Calculated properties

We ran r²SCAN on an O vacancy with added 2 H near the interface of amorphous Al2O3 on β-Ga2O3(-201) (0.7 Å into the amorphous Al2O3 from interface 2) (remark: one site in one model; a lower structure may be missing; the passivant doesn't stay bonded at the defect; its depth differs with its charge; not checked against measurements) and found that its binding energy (positive if bound) relative to 2 separate atoms of interstitial H 4.3 Å into the β-Ga2O3 (Fermi level at the VBM of β-Ga2O3) is 0.05 eV and its binding energy (positive if bound) relative to 2 separate atoms of interstitial H 4.3 Å into the β-Ga2O3 (Fermi level at mid-gap of β-Ga2O3) is 0.05 eV.